Simulation summary

SiOCH model surface of methylated a-SiO2 (2.8 Si-CH3/nm², 1.4 OH/nm²), reaction O-H* + SiMe2(C2H4CF3)(NMe2) → O-SiMe2(C2H4CF3)* + HNMe2 (SiMe2(C2H4CF3)(NMe2) = (dimethylamino)dimethyl(3,3,3-trifluoropropyl)silane), 10 Pa gas pressure, 1.45 nm² cell by transition-state theory on optB88-vdW//r²SCAN+rVV10 (remark: r2SCAN+rVV10 missed its lab check on sticking probabilities; one patch of a glass that a learned potential made; the slab may have a lower form) -> log10 of the net rate per site in s⁻¹, ignoring competing reactions (150 °C) 3.5, log10 of the net rate per site in s⁻¹, ignoring competing reactions (250 °C) 2.2, log10 of the net rate per site in s⁻¹, ignoring competing reactions (350 °C) 1.3, log10 of the net rate per site in s⁻¹, ignoring competing reactions (450 °C) 0.6
non-crystalline Ga-Zn oxide of metal composition Ga:Zn = 1:1, Zn atom (bonded to 4 O at 1.89 to 2.46 Å), melt-quench model no. 1, without defects by HSE06 on r²SCAN geometries (remark: such values missed their lab check; a learned potential made the glass) -> quadrupole coupling C_Q of ⁶⁷Zn 43.9 MHz
bare Ru(0001), hexafluoroacetylacetone (enol) adsorbed, 1.01 nm² cell, gas at 10 Pa by transition-state theory on r²SCAN+rVV10 -> log10 of the equilibrium fractional coverage by the intact molecule, ignoring reactions (250 °C) 0.0
vapor-phase elimination of atomic I from CCl2I2 to give CCl2I by CCSD(T)//ωB97X-D3(BJ) (remark: not checked against measurements) -> bond dissociation energy at 0 K 1.60 eV
single ruthenium adatom on Cu(111) whose surface layer is a quarter Sn by r²SCAN+rVV10 (remark: functionals disagree on its spin; the added element's arrangement is assumed) -> distance to the nearest Cu atom (at its lowest site) 2.46 Å, height above the clean surface's outermost atom (at its lowest site) 1.15 Å, Bader charge (at its lowest site) -0.06 e, magnitude of its Hirshfeld spin moment (at its lowest site) 2.03 μB
gas-phase dissociation GaH(NMe3) → GaH + NMe3 by r²SCAN-D4//ωB97X-D3(BJ) (remark: not checked against measurements) -> bond dissociation energy at 0 K 0.67 eV
amorphous InGaZnO4 with a low mass density of 4.75 g cm⁻³, Ga atom (bonded to 4 O; 2.84 Å from the defect) at interstitial H (charge -1; as H on metal; nearest metals In at 1.7 Å, Ga at 2.8 Å, Ga at 3.5 Å and Zn at 3.7 Å) by r2SCAN (remark: not checked against measurements; a learned potential made the glass; usually not the lowest form at this charge; without the cell's charged background, about 0.2 eV higher per unit of positive charge; with the core hole its sign may differ) -> initial-state Ga 1s binding-energy shift (relative to its element's mean in the defect-free film) -0.16 eV, initial-state Ga 1s binding-energy shift (relative to the same atom without the defect) -0.30 eV
bare α-Al2O3(0001), surface Al atom (bonded to 5 O; 1.1 Å below the adsorbate-free surface's top heavy atom; one of 2 alike) beside reacted NF3 (split into NO (with O from the slab, with no bond to the surface) and 3 × F (on Al)), coverage 0.73 per nm² by r²SCAN on r²SCAN+rVV10 geometries (remark: other products may be lower) -> Bader charge of Al (ground state) 2.48 e, Bader charge of Al (with the core hole, counting its charge) 2.92 e, range of the initial-state Al 2p3/2 shifts over the like atoms (highest less lowest) 0.13 eV